First-principles data

Ca2Cl6Pb (P-31m), biaxial ε_∥ = +1.5%, (0001) plane by vdW-DF-cx -> strain energy 1.811 meV/atom, average in-plane stress (tensile positive) 0.666 GPa
Cu2S2SiTe (Imm2) by PET-OMAD-S (machine-learned potential) -> volume per atom 19.6 A^3/atom
AlIn2O6Ti (R3), biaxial ε_∥ = -1%, (0001) plane by PBEsol -> DOS within ~0.2 eV of E_F 0.411 states/eV per atom, electron spin polarization in an energy window around E_F 83.17 %, maximum spin magnetic moment on a single atom 0.562 μ_B, strain energy 2.688 meV/atom, average in-plane stress (tensile positive) -3.559 GPa
Cl2OSe (P2_1/m) by HSE06+D3 -> incompressibility 6 GPa
Al8Eu2Ge3Rh2Si (I4mm), at 16 GPa by PBEsol -> volume strain ε_V -11.95 %
Al3Ce2Pt4Zn (P-4m2) by r2SCAN -> total magnetic moment per atom 0.18 μB per atom
Li2O3Ta (C2/c) by HSE06 -> DOS within ~0.4 eV of E_F 0.227 states/eV per atom
Ca2NiO6Pd (R-3), R-3 atomic arrangement with 100% mixed pairs by PET-MAD-S 1.6 (machine-learned potential) -> incompressibility 145 GPa
CaCu2SSiTe3 (Pc) by PBEsol+D3(BJ) -> volume per atom 24.7 A^3/atom
C5H5N3O (P-1), at 2 GPa by HSE06+D3(BJ) -> frequency of the lowest Γ-point optical mode (negative values denote imaginary frequencies) 62.50 cm^-1
AsGa2P (P-3m1), constrained to the Al2PAs lattice by EV93 -> DOS within ~0.4 eV of E_F 0.323 states/eV per atom
D022 Pt3V, ferromagnetic (101) sheets with alternating magnetization by TM (remark: doubtful: it includes the strain energy of another functional's geometry) -> ΔE with respect to the FM-initialized state 14.86 meV per V atom
SrRhHgGa2 (P4/mmm) by PBEsol+SOC -> DOS within ~0.2 eV of E_F 0.571 states/eV per atom
C4Si3Zr (Amm2) by MN15-L -> electron effective mass 0.43 m0
In2Lu6N (Fm-3m) by LDA -> DOS within ~0.2 eV of E_F 0.830 states/eV per atom
CGe2Si11 (Imm2) by PBEsol -> DOS within ~0.4 eV of E_F 0.078 states/eV per atom